Relaxed structures from a DFT study of a Si dangling bond (backed by two Si and one Ge, a centre of the Pb family) near the interface of SiO2 on Si0.5Ge0.5(001) strained to Si

They can include metastable forms and reference structures, such as a clean host or a free molecule. Learned potentials proposed many of the starting structures, and made any amorphous part.

A reaction's end (Ge44H6O69Si89), relaxed in HSE06:
208
Lattice="10.8886 0 0 0 10.8886 0 0.5626 0.159 30.5215" pbc="T T T"
O 2.873 8.149 0.15
O 8.377 2.667 0.273
Si 4.401 4.156 0.629
Si 1.7 7.077 0.596
Si 3.942 9.311 0.638
Si 1.325 1.222 0.706
Si 7.284 1.539 0.77
Si 7.517 7.344 0.78
Si 9.15 9.104 0.755
Si 9.446 3.78 0.855
Si 2.812 5.398 1.879
Ge 5.718 2.797 2.049
Si 8.317 5.491 2.016
Ge 0.146 8.226 1.972
Ge 5.632 8.223 1.952
Si 2.809 10.861 2.011
Si 8.283 10.818 2.121
Ge 0.121 2.627 2.173
Ge 4.215 6.763 3.316
Ge 4.218 1.382 3.36
Si 1.546 4.079 3.397
Ge 9.722 6.788 3.438
Si 1.498 9.543 3.441
Si 7.022 4.153 3.478
Si 6.889 9.55 3.49
Ge 9.63 1.262 3.558
Si 2.889 8.174 4.75
Si 2.896 2.763 4.792
Ge 5.564 5.431 4.838
Si 8.316 8.191 4.798
Si 8.33 2.762 4.854
Ge 0.184 5.391 4.855
Ge 0.153 10.805 4.932
Ge 5.538 10.897 4.871
Ge 1.558 1.38 6.226
Ge 6.975 1.391 6.247
Si 4.202 4.081 6.24
Ge 1.583 6.814 6.215
Ge 6.985 6.82 6.226
Si 4.166 9.509 6.225
Si 9.671 4.063 6.258
Si 9.62 9.482 6.275
Si 2.885 5.425 7.641
Si 8.311 5.403 7.62
Ge 0.162 8.166 7.64
Ge 5.593 8.214 7.637
Si 2.849 10.852 7.629
Si 8.303 10.864 7.643
Ge 0.169 2.741 7.667
Ge 5.597 2.772 7.655
Ge 4.195 1.355 9.014
Si 1.562 4.088 9.043
Ge 9.662 6.762 9.028
Si 1.522 9.527 9.046
Ge 9.645 1.346 9.069
Si 6.996 4.092 9.061
Ge 4.22 6.809 9.063
Si 6.971 9.547 9.054
Si 2.905 2.762 10.428
Ge 11.047 5.381 10.449
Si 2.87 8.215 10.45
Si 8.324 8.17 10.395
Ge 5.572 10.889 10.443
Si 8.313 2.752 10.473
Ge 5.62 5.419 10.476
Ge 11.035 10.838 10.479
Ge 1.578 1.378 11.823
Ge 1.551 6.785 11.838
Si 9.611 9.476 11.83
Ge 6.924 1.4 11.88
Si 4.232 4.073 11.868
Si 9.674 4.066 11.876
Ge 7.028 6.819 11.867
Si 4.189 9.574 11.852
Ge 11.069 2.713 13.248
Si 2.912 5.419 13.246
Ge 11.004 8.131 13.227
Ge 5.606 8.244 13.202
Si 8.211 10.782 13.177
Si 8.366 5.416 13.282
Si 2.905 10.939 13.283
Ge 5.566 2.791 13.376
Ge 9.62 1.214 14.486
Si 1.538 9.492 14.521
Si 1.612 4.048 14.627
Ge 4.295 6.821 14.626
Si 7.043 4.137 14.726
Si 6.904 9.541 14.702
Ge 4.213 1.372 14.848
Ge 9.649 6.802 14.761
Si 10.974 10.709 15.849
Si 8.353 2.602 15.934
Si 3.126 8.463 15.892
Ge 11.074 5.294 16.041
Ge 5.857 5.701 16.116
Si 8.249 8.221 16.095
Si 3.011 2.965 16.207
Ge 5.55 10.802 16.263
O 1.055 0.926 16.562
H 1.966 7.584 16.608
Si 10.023 3.557 17.242
Si 4.263 4.558 17.309
Si 9.465 9.727 17.343
Si 7.306 1.115 17.414
Si 1.697 6.319 17.531
Si 3.725 9.885 17.613
Si 0.785 2.006 17.73
O 2.255 2.705 17.694
Ge 6.893 7.21 17.793
O 3.11 5.635 17.857
O 8.45 10.911 17.887
O 5.018 3.922 18.598
H 9.58 4.036 18.56
O 10.068 8.917 18.642
O 6.85 2 18.71
O 1.09 7.054 18.816
Si 5.236 8.614 18.833
O 11.222 1.21 19.058
Si 6.325 3.379 19.37
O 7.519 4.481 19.418
O 9.553 6.414 19.481
Si 10.614 7.64 19.475
Si 7.969 6.033 19.663
O 5.954 9.831 19.717
O 4.714 7.556 20.004
Si 10.93 1.238 20.641
O 5.84 3.089 20.865
O 11.025 8.146 20.947
O 9.341 1.182 21.001
O 0.673 2.609 21.179
Si 5.646 10.397 21.203
O 4.651 0.776 21.274
O 7.739 6.317 21.256
O 0.704 10.78 21.261
O 3.259 2.96 21.518
Si 4.553 7.678 21.611
Si 4.715 2.325 21.729
O 7.042 10.892 21.827
O 1.602 4.965 21.903
Si 10.93 9.449 21.9
O 3.033 7.272 21.989
O 4.935 9.197 22.038
Si 8.59 0.259 22.113
Si 1.788 3.347 22.072
O 9.353 9.722 22.146
O 5.509 6.677 22.437
Si 6.995 6.111 22.683
Si 2.331 6.081 22.82
O 6.96 4.554 23.143
O 5.215 2.51 23.258
O 0.781 9.167 23.297
O 8.725 0.968 23.549
O 1.524 2.83 23.574
O 3.47 5.26 23.622
O 1.332 6.694 23.922
O 7.678 6.954 23.887
Si 6.191 3.49 24.099
H 1.96 3.249 24.319
Si 0.651 8.054 24.455
O 10.003 7.737 24.735
O 7.202 2.564 24.949
Si 8.092 1.217 25.003
O 5.315 4.333 25.166
Si 3.914 5.119 25.155
Si 8.572 7.218 25.207
O 7.198 10.812 25.439
O 2.731 4.224 25.818
O 4.063 6.569 25.831
O 1.333 8.591 25.798
O 9.329 1.459 26.014
O 8.735 5.824 26.031
O 7.958 8.373 26.171
O 5.444 8.835 26.218
H 2.8 10.584 26.327
Si 6.886 9.561 26.427
O 0.778 2.677 26.678
Si 4.553 7.665 26.916
Si 2.132 9.424 26.926
Si 10.168 2.236 27.144
Si 2.049 3.565 27.124
O 9.381 3.618 27.492
Si 8.994 5.197 27.5
O 3.252 8.401 27.541
O 3.158 2.634 27.833
O 5.333 4.163 27.928
O 6.917 10.178 27.931
O 5.42 6.844 28.021
O 1.64 4.762 28.113
O 1.096 9.95 28.055
O 10.214 6.034 28.193
O 5.403 1.466 28.278
O 7.63 5.377 28.343
O 10.351 1.174 28.361
Si 4.6 2.842 28.526
Si 6.046 5.465 28.601
Si 6.175 0.238 29.011
Si 0.599 5.534 29.068
Si 11.026 10.762 29.07
O 9.925 9.745 29.699
O 1.427 6.716 29.795
O 5.116 10.223 29.84
H 7.785 7.262 29.874
O 7.264 0.915 29.985
O 4.43 3.162 30.106
O 10.908 4.488 30.139
H 2.496 2.264 30.238
O 5.771 5.399 30.204
O 0.959 0.339 30.375
